Simulation summary

Formula	Method	Remark	Result
the reaction Mo(NH)Cl4* → MoNCl4* + H* on Mo/N-terminated β-Mo2N(001)	harmonic transition-state theory on optB88-vdW//rev-vdW-DF2	the same calculation in rev-vdW-DF2 missed its lab check on barriers; only an estimate, as no saddle converged; further bonds break past the saddle	lg(k_fwd/s⁻¹) at 200 °C -1.8; lg(k_fwd/s⁻¹) at 300 °C 1.0; lg(k_fwd/s⁻¹) at 400 °C 3.0; log10 of the reverse reaction rate per site in s⁻¹ at unit coverages and 300 °C 1.6
dissociation step AlH(N(CH3)3)(ad) → AlH(ad) + N(CH3)3(ad) on the Pt(111) slab	harmonic transition-state theory on RPBE//rev-vdW-DF2	a pose with a barely broken bond is lower	lg(k_fwd/s⁻¹) at 200 °C 7.2; lg(k_fwd/s⁻¹) at 300 °C 8.2; lg(k_fwd/s⁻¹) at 400 °C 9.0